Simulation summary

Crystal, Space group, Method, Result
Ag1 Pd1, #187, r2SCAN meta-GGA, intensity reflection coefficient at 450 nm 54 %; intensity reflection coefficient at 550 nm 52 %; intensity reflection coefficient at 633 nm 58 %; intensity reflection coefficient at 650 nm 58 %
F6 Li1 Na1 Si1, #149, r2SCAN meta-GGA, volume per atom 11.1 Å^3/atom
Ag1 Y1 Zn17, #160, r2SCAN meta-GGA, Zn–Zn nearest-neighbor distance 2.53 Å; d_NN(Ag–Zn) 2.72 Å; d_NN(Y–Zn) 3.11 Å
K3La3ZrS8, R-3m, HSE06 hybrid DFT, theoretical VBM–CBM gap 2.97 eV
Fe1 Ge1 Mn2, #216, r2SCAN meta-GGA, L* 77; a* 2; CIELAB b* 0.00; chroma (C*_ab) 2
SrMgPaN3, P21/m, r2SCAN meta-GGA, splitting of the top two valence bands 0.00 eV
B2 Ni1 Rh3, #12, r2SCAN meta-GGA, D(E_F) 0.57 per eV per atom
YPtZn, P-62m, r2SCAN meta-GGA, mean atoms-in-molecules (AIM) basin volume for Y 14.9 Å³; mean atoms-in-molecules (AIM) basin volume for Pt 27.4 Å³; mean atoms-in-molecules (AIM) basin volume for Zn 16.2 Å³
In1 Mg2 Sr6, #69, r2SCAN meta-GGA, magnetic moment 0.03 Bohr magnetons per atom
CuCrSnS4, Imma, r2SCAN meta-GGA, maximum integrated spin magnetization within an atomic sphere 2.76 μ_B; energy change from the most favourable altermagnetic order to the most favourable competing order -25 meV per magnetic atom
SnSb2O6, P-31m, r2SCAN meta-GGA, splitting of the top two valence bands 2.26 eV
K3 O8 Os1 Tl3, #12, r2SCAN meta-GGA, ΔE_f -1.21 eV/atom
BaLaMg17, R3m, r2SCAN meta-GGA, Ba-5d N(E_F) per eV per Ba atom 1.33; La-5d N(E_F) per eV per La atom 1.43; La-4f N(E_F) per eV per La atom 0.12
O8 Pd1 Sn2 Sr2, #12, r2SCAN meta-GGA, Pugh's ductility index (B/G) 2.51; compressional wave velocity 5.51 km s⁻¹; transverse sound velocity 2.81 km s⁻¹; average speed of sound 3.15 km s⁻¹; Debye temperature θ_D 385 K; theoretical minimum κ_L 1.0 W m-1 K-1
Au1 Cs2 I4, #123, r²SCAN+rVV10 shifted to the HSE06 gap, theoretical excess of the optical onset over the energy gap 0.14 eV; optical absorption edge at 10 μm⁻¹ (direct transitions only) 1.04 eV; absorption coefficient at 589 nm from direct transitions 0.011 per μm; ideal solar cell efficiency for a 0.5 μm thick absorber with direct absorption only 17.0 %
Co1 N4 Sr1 Zr2, #63, r2SCAN meta-GGA, 3d orbital population per Co atom (occupied states) 7.3; occupied Co 3d band centre relative to the VBM -2.87 eV; 4d orbital population per Zr atom (occupied states) 2.2; occupied Zr 4d band centre relative to the VBM -3.72 eV; 2p orbital population per N atom (occupied states) 4.3; occupied N 2p band centre relative to the VBM -3.48 eV
Hf2ZrRu5B2, P4/mbm, r2SCAN meta-GGA, total DOS at the Fermi energy calculated with SOC 0.57 per eV per atom; cohesion energy calculated with SO coupling 6.75 eV/atom
Cr2 Cu1 O5, #15, r²SCAN+U, d_NN(Cu–O) 1.78 Å; d_NN(Cr–O) 1.81 Å
Cs3 F8 Mo1, #121, r²SCAN+U, mean atoms-in-molecules (AIM) basin volume for Cs 35.8 Å³; mean atoms-in-molecules (AIM) basin volume for Mo 8.5 Å³; mean atoms-in-molecules (AIM) basin volume for F 14.2 Å³
As1 Bi1 F8, #11, r²SCAN+rVV10, E_hull 0.0 meV/atom; energy of cohesion 3.71 eV/atom; mass per unit volume 5.33 g/cm3; energy of formation including the spin-orbit interaction -2.384 eV/atom
Cu1 Fe1 Pt1 Rh1, #216, r2SCAN meta-GGA, L* 85; a* -2; CIELAB b* 3; chroma (C*_ab) 4
Cd3In2Se6, R3, r²SCAN+rVV10, EFG tensor eigenvalue V_zz for Cd -7.84 ×10²¹ V/m²; Cd-site field-gradient asymmetry parameter 0.28
Cs3LiPu2Se6, C2/m, r²SCAN+rVV10, volume per atom 32.2 Å^3/atom
Cs1 Li3 S5 Y2, #63, r2SCAN meta-GGA, d_NN(Li–S) 2.38 Å; d_NN(Y–S) 2.68 Å; d_NN(Cs–S) 3.45 Å